Simulation summary

## transition state 1 of aqueous acid hydrolysis by H3O⁺ cleaving the Si-O bond of SiF3-OSi(OH)3, modelling SiO2, 4 further explicit waters, etchant at 1 mol/L, associative path; at this point: Si-O forms
B3LYP-D4/C-PCM results
length of the Si–O bond to the leaving group: 1.597 Å
magnitude of the imaginary wavenumber: 144 1/cm
forming Si–O bond distance: 2.159 Å
angle between the incoming and leaving groups at the reaction center: 84 degrees

## first transition state in the aqueous cleavage of the Si-O bond of Si(OH)3-OB(OH)2 (a cluster model of borosilicate glass) by water (helped by NH3), 3 further explicit waters, etchant at 1 mol/L, associative path; at this point: Si-O forms and H transfer
B3LYP-D4/C-PCM results
length of the Si–O bond to the leaving group: 1.690 Å
magnitude of the imaginary wavenumber: 140 1/cm
forming Si–O bond distance: 2.250 Å
angle between the incoming and leaving groups at the reaction center: 176 degrees

## the first intermediate in the aqueous cleavage of the Si-O bond of SiF3-OSiH3 (a cluster model of SiO2) by H3PO4, 6 further explicit waters, etchant at 1 mol/L, associative path; at this point: adduct
B3LYP-D4/C-PCM results
length of the Si–O bond to the leaving group: 1.658 Å

## the intermediate in the aqueous cleavage of the Si-O bond of Si(NH2)(OH)2-OSiH3 (a cluster model of silicon oxynitride) by F⁻ with NH4⁺, 3 further explicit waters, etchant at 1 mol/L, its parts already together, associative path; at this point: adduct
B3LYP-D4/C-PCM results
length of the Si–O bond to the leaving group: 1.762 Å
length of the new Si-F bond: 1.756 Å
angle of the new bond relative to the bond to the leaving group: 178 degrees

## transition state of the gas-phase ligand exchange MoO2(acac)2 + SiH3N(CH3)2 → MoO2(N(CH3)2)(acac) + SiH3OC(CH3)(CHC(CH3)(O)), singlet path, step 2 of 2; acac: acetylacetonate
ωB97X-D3(BJ) results
Si-O internuclear distance for the bond formed in going from reactants to products: 1.72 Å
Si-O MBO (bond formed on reaction): 0.98

## the second transition state in the aqueous cleavage of the Si-O bond of Si(OH)3-OB(OH)2 (a cluster model of borosilicate glass) by HF with HCl, 3 further explicit waters, etchant at 1 mol/L, its parts already together, associative path; at this point: H transfer
B3LYP-D4/C-PCM results
length of the Si–O bond to the leaving group: 1.813 Å
magnitude of the imaginary wavenumber: 89 1/cm

## transition state of the gas-phase ligand exchange Cu(dmap)2 + SiH2I2 → Cu(dmap)I + SiH2IOCH(CH2N(CH3)2)(CH3), doublet path; dmap: 1-dimethylamino-2-propoxide
ωB97X-D3(BJ) results
forming Si–O bond length: 1.77 Å
Mayer's bond order for the nascent silicon-oxygen bond: 0.75

## first transition state in the aqueous cleavage of the Si-O bond of Si(CH2Cl)(CH3)2-OSiH3 (a cluster model of a silylated oxide or low-k film) by HF, 3 further explicit waters, etchant at 1 mol/L, associative path; at this point: Si-F forms and 2 H transfers
B3LYP-D4/C-PCM results
length of the Si–O bond to the leaving group: 1.826 Å
magnitude of the imaginary wavenumber: 506 1/cm
forming Si–F bond distance: 1.937 Å
angle between the incoming and leaving groups at the reaction center: 170 degrees

## the first transition state in the aqueous cleavage of the Si-O bond of Si(CH3)F2-OSiH3 (a cluster model of a low-k organosilicate) by OH⁻, 3 further explicit waters, etchant at 1 mol/L, associative path; at this point: Si-O forms and H transfer
B3LYP-D4/C-PCM results
length of the Si–O bond to the leaving group: 1.607 Å
magnitude of the imaginary wavenumber: 863 1/cm
forming Si–O bond distance: 3.124 Å
angle between the incoming and leaving groups at the reaction center: 73 degrees

## transition state in the aqueous cleavage of the Si-O bond of Si(CH2CH2CF3)(CH3)2-OSiH3 (a cluster model of a silylated oxide or low-k film) by HF with H3O⁺, 3 further explicit waters, etchant at 1 mol/L, its parts already together, direct path with no adduct; at this point: Si-F forms, Si-O breaks and 3 H transfers
B3LYP-D4/C-PCM results
length of the Si–O bond to the leaving group: 1.891 Å
magnitude of the imaginary wavenumber: 249 1/cm
forming Si–F bond distance: 2.211 Å
angle between the incoming and leaving groups at the reaction center: 179 degrees